HfTiO$_4$ in P2$_1$, (001)-plane biaxial strain: -0.75% | PBEsol | a-axis length: 4.896 Å | b: 4.987 Å | cell parameter along the c axis: 5.134 Å | density: 7.793 g cm⁻³ | average nearest-neighbour interatomic distance: 1.977 Å | shortest Hf nearest-neighbour distance: 2.015 Å [measured: unstrained HfTiO4 (Pbcn): density = 7.21 g/cm³]